Simulation summary

Q: What does r²SCAN give for lead incorporated on the indium sublattice (site 1 of 2) in tetragonal Mg₁₂AuIn₃ [P4/mmm] (1 out of 6)?
A: The cell parameter a is 4.423 Å, the unit-cell parameter c is 17.58 Å, the average of the 12 shortest interatomic distances from the doping site is 3.172 Å and the ΔV/V (per-atom volumes) is 0.558 %.

Q: What does r²SCAN give for Mo substituting for Ta in TaNi3 [P63/mmc] (1 in 6)?
A: The cell parameter a is 5.074 Å, the unit-cell parameter c is 4.274 Å, the average of the 12 shortest interatomic distances from the doping site is 2.555 Å and the ΔV/V (per-atom volumes) is -0.542 %.

Q: What does GGA-PBEsol give for ruthenium incorporated on the rhodium sublattice (next to 6 Al and 3 U) in hexagonal URhAl [P6̄2m] (dopant: Ru, 11.1%)?
A: The cell parameter a is 6.684 Å, the unit-cell parameter c is 4.157 Å, the average of the 9 shortest interatomic distances from the doping site is 2.682 Å and the ΔV/V (per-atom volumes) is -0.210 %.

Task: estimate the HSE result for Nb substituting for Cr in RbGaCr2O8 [C2/m] (1 in 6).
Answer: cell parameter a 8.985 Å, b-axis lattice constant 5.485 Å, unit-cell parameter c 8.096 Å, average of the 4 shortest interatomic distances from the doping site 1.839 Å and ΔV/V (per-atom volumes) 2.865 %

Q: What does r²SCAN give for cubic Nb₁₅Ru [Pm3̄m]?
A: The cell parameter a is 6.559 Å.

Task: estimate the r²SCAN result for Sn substituting for Ge in La2Ir4GeAs3 [P-4m2] (1 in 4).
Answer: cell parameter a 4.287 Å, unit-cell parameter c 10.23 Å, average of the 4 shortest interatomic distances from the doping site 2.580 Å and ΔV/V (per-atom volumes) 0.975 %

Task: estimate the r²SCAN result for orthorhombic Al₅Ge [Cmmm].
Answer: cell parameter a 4.066 Å, b-axis lattice constant 12.18 Å and unit-cell parameter c 3.940 Å

Task: estimate the r²SCAN result for zinc incorporated on the tin sublattice in trigonal SrSn₂ [P3̄m1] (1 out of 18).
Answer: cell parameter a 4.584 Å, unit-cell parameter c 5.381 Å, average of the 3 shortest interatomic distances from the doping site 2.669 Å and ΔV/V (per-atom volumes) -1.405 %